Simulation summary

Calculations on Cs2MoO2S2 (space group C2/c, #15) with r2SCAN yield a static k value of 6.0.

With PBEsol, we obtain for CoCu (space group Amm2) a min. optical phonon freq. at Γ (imag. as negative) of 119.7 cm⁻¹.